According to r²SCAN, the ScHf2Sn (110) surface (Cmcm) has an E_surf of 1.49 J m-2.
At the r²SCAN level, the TiWB2 (100) surface (Amm2) shows an E_surf of 3.73 J m-2.
At the r2SCAN+U level, the La2CoGaO6 (11-20) surface (R-3) (ISPIN = 1) shows an E_surf of 1.40 J m-2.
According to r²SCAN, the (130) surface of Cd5OS4 (I-4) has an E_surf of 0.62 J m-2.
According to r2SCAN+rVV10, the (10-3) surface of Sr6Nb2O11 (P1) has an E_surf of 1.16 J m-2.
At the r²SCAN level, the CaYZn10 (001) surface (Pmmm) shows an E_surf of 1.11 J m-2.
At the r2SCAN+rVV10 level, the (001) surface of Sr2Sc2Sn2O (I4/mmm) shows an E_surf of 0.49 J m-2.
According to r²SCAN, the Ca3Mg4In4 (121) surface (Immm) has an E_surf of 0.71 J m-2.